At the HSE06 level, the point defect V_P in zinc-blende gallium phosphide (net spin 0 μB at charge +3 and 1 μB at charge +2) (remark: one charge is never the lowest (negative U); other motions may carry the capture; such barriers missed their lab check, and real ones can be far lower) shows a Marcus barrier height for electron trapping at the defect with charge +3 of 1.49 eV.

According to r²SCAN, dissolved Au in MoC (P-6m2) (rich limits set by the pure elements or spontaneous vacancies, ignoring other compounds) (remark: this method missed its lab check) has an equilibrium activation energy for diffusion by the Mo vacancy mechanism, relative to its most stable site (Mo-rich limit) of 8.48 eV and an equilibrium activation energy Q for diffusion via Mo vacancies in the C-rich limit, measured from its lowest-energy site of 8.05 eV.

According to G0W0@ωB97X-D3(BJ)//ωB97X-D3(BJ), gaseous Al(NMe2)2 (name: bis(dimethylamido)aluminium) (remark: not checked against measurements) has an IE of occupied level 13, numbered from the top with degenerate levels merged of 16.3 eV, an IE of occupied level 14, numbered from the top with degenerate levels merged of 20.0 eV, an IE of occupied level 15, numbered from the top with degenerate levels merged of 22.7 eV and an IE of occupied level 16, numbered from the top with degenerate levels merged of 27.2 eV.

At the r2SCAN with HSE06 band edges level, the point defect Ru_Ga in ordered Ga₀.₇₅Al₀.₂₅P (P4̄3m, No. 215) (an ordered alloy) (remark: less sure for a partly filled d or f shell) shows a (0/+1) charge transition level above the VBM of 0.94 eV, a (0/+1) charge transition level below the CBM of 1.35 eV, a (-1/0) charge transition level above the VBM of 1.53 eV and a (-1/0) charge transition level below the CBM of 0.75 eV.